Computed values

## gas-phase reaction WOCl4(PH3) → WOCl4 + PH3
ωB97M-V//PBE0-D3(BJ) results
remark: this method missed its lab check
bond dissociation enthalpy at 298 K: 40.6 kJ/mol
Gibbs energy of reaction at 298 K and 1 bar: -3 kJ/mol
Gibbs energy of reaction at 500 K and 1 bar: -34 kJ/mol
Gibbs energy of reaction at 700 K and 1 bar: -64 kJ/mol

## the gas-phase reaction MoOF4 → MoOF3 + F
ωB97M-V//PBE0-D3(BJ) results
bond dissociation enthalpy at 298 K: 416.6 kJ/mol
Gibbs energy of reaction at 298 K and 1 bar: 365 kJ/mol
Gibbs energy of reaction at 500 K and 1 bar: 331 kJ/mol
Gibbs energy of reaction at 700 K and 1 bar: 297 kJ/mol

## gas-phase reaction GaI3 → GaI2 + I
ωB97M-V//PBE0-D3(BJ) results
remark: not checked against measurements
bond dissociation enthalpy at 298 K: 253.1 kJ/mol
Gibbs energy of reaction at 298 K and 1 bar: 210 kJ/mol
Gibbs energy of reaction at 500 K and 1 bar: 180 kJ/mol
Gibbs energy of reaction at 700 K and 1 bar: 149 kJ/mol

## gas-phase reaction InH2(NHtBu) → InH2 + NHtBu
PBE0-D3(BJ) results
remark: not checked against measurements
bond dissociation enthalpy at 298 K: 283.8 kJ/mol
reaction entropy at 298 K and 1 bar: 172 J/(mol K)